{"compound": "wolframite-type ScTaO4", "system": "interstitial O (O_i)", "method": "DFT-HSE06", "ε(2+/3+) − Ev [eV]": 0.41, "Ec − ε(2+/3+) [eV]": 5.41, "ε(1+/2+) − Ev [eV]": 1.02, "Ec − ε(1+/2+) [eV]": 4.80, "ε(0/1+) − Ev [eV]": 1.07, "donor ionization energy (0/1+) [eV]": 4.75}
{"compound": "m-HfO2", "system": "S-Ta pair (S_O–Ta_Hf)", "method": "DFT-HSE06", "remark": "the host may rearrange around S_O–Ta_Hf(+7); S_O–Ta_Hf(+7) may not be converged; S_O–Ta_Hf(+5) may not be converged; the host may rearrange around S_O–Ta_Hf(+5); a level of S_O–Ta_Hf may be missing", "ε(5+/7+) − Ev [eV]": 0.81, "Ec − ε(5+/7+) [eV]": 4.88}
{"compound": "Gd0.75Y0.25NbO4", "space_group": "C2/c", "system": "random alloy", "method": "DFT-r2SCAN", "alloy formation energy relative to the end members [meV per atom]": 0.5, "solid-solution interaction parameter W [eV per shared site]": 0.017, "mass per unit volume [g/cm3]": 6.52, "volume in excess of the Vegard's law prediction [%]": 0.0}
{"compound": "Ag3HfF7 (010) surface", "space_group": "Cm", "system": "AgF-terminated, with F beneath", "method": "DFT-r2SCAN", "average surface stress (fxx + fyy)/2 (positive in tension) [N/m]": 1.1}
{"compound": "Ag2Nb4O11", "space_group": "R-3c", "system": "(01-12) surface, ending in 0.5 O (out of AgO) over half a plane of NbO, AgO0.5 (out of AgO) and O, from the bulk band edges", "method": "DFT-r2SCAN", "IP [eV]": 7.87}
{"compound": "Sr2FeO3F", "space_group": "P4/nmm", "system": "(100) surface, ending in Sr2FeO3F over Sr2FeO3F, from the bulk band edges", "method": "r2SCAN+U", "E_vac − E_CBM [eV]": 1.24}
{"compound": "La6Ir2TeSe3 (001) surface", "space_group": "C2/m", "system": "Te-terminated, with La beneath", "method": "r2SCAN+rVV10", "electron work function [eV]": 4.41}
{"compound": "LaMn4Al8 (101) surface", "space_group": "I4/mmm", "system": "terminated by half a layer of Al, with Al and Mn2Al2 beneath", "method": "DFT-r2SCAN", "electron work function [eV]": 4.29}
{"compound": "brannerite-type ZnV2O6", "system": "Mo replacing vanadium (Mo_V)", "method": "DFT-HSE06", "remark": "further charges may be stable", "ε(0/1+) − Ev [eV]": 2.86, "donor ionization energy (0/1+) [eV]": 1.13}
{"compound": "Zr3TiTe20", "space_group": "Amm2", "method": "r2SCAN+rVV10", "formation energy from the elements [eV atom⁻¹]": -0.53}
{"compound": "BaAs2O6", "space_group": "C2/c", "system": "K replacing Ba (K_Ba)", "method": "DD-RSH-CAM", "remark": "further charges may be stable", "acceptor ionization energy (1-/0) [eV]": 2.20, "Ec − ε(1-/0) [eV]": 4.95}
{"compound": "IrSn2 (100) surface", "space_group": "Fm-3m", "system": "terminated by half a layer of Sn, with Ir beneath", "method": "DFT-r2SCAN", "electron work function [eV]": 4.30}
{"compound": "Ba2AlNbO6", "space_group": "Fm-3m", "system": "N replacing O (N_O)", "method": "r2SCAN with HSE06 band edges", "zero-phonon line for electron capture in charge state 0 [eV]": 2.79, "dFC (electron capture, initial charge state 0) [eV]": 1.12, "average phonon energy for electron capture in charge state 0 [meV]": 60, "HR factor S, lower limit (e⁻ capture, charge state 0)": 18.8, "classical nonradiative multiphonon (NMP) barrier for electron capture in charge state 0 [eV]": 0.62, "PL band maximum ħω_max for radiative capture of a CBM electron in charge state 0 [eV]": 1.66}
{"compound": "TiSnO3", "space_group": "P21/m", "system": "F on O's site, site 2e at 0.81 0.25 0.33", "method": "r2SCAN+rVV10 with HSE06 band edges", "ε(0/1+) − Ev [eV]": 2.18, "donor ionization energy (0/1+) [eV]": 0.91, "acceptor ionization energy (1-/0) [eV]": 2.66, "Ec − ε(1-/0) [eV]": 0.42}
{"compound": "rhombohedral LiTaO3", "system": "neutral O-site vacancy (V_O), charge state 0", "method": "DFT-HSE06", "remark": "this method missed its lab check", "formation energy relative to ½ O2(g) [eV]": 6.71}
{"compound": "CsFeBP3O11 (001) surface", "space_group": "Pnma", "system": "terminated by 2 O, with O beneath, from the bulk band edges", "method": "DFT-HSE06", "E_vac − E_CBM [eV]": 4.87}